Calculations on Ti₅W₄Ir in P4/mmm with hybrid DFT (HSE06) yield an incompressibility of 217 GPa.